CeNF (R-3m), +3.6% shear strain between [1-100] and [0001]
functional: HSE
calculated band gap: 2.19 eV

wolframite InTaO4 (P2/c), +2.25% shear strain between [100] and [010]
functional: AM05
calculated smallest direct gap: 3.661 eV

Zr3SSe3Te2 (P3m1), +2.4% biaxial strain parallel to (0001)
functional: r2SCAN+D3(BJ)
strain normal to the (0001) plane: -1.349 %

ScB4N5 (I-4)
functional: GGA-PBEsol
bulk modulus: 300 GPa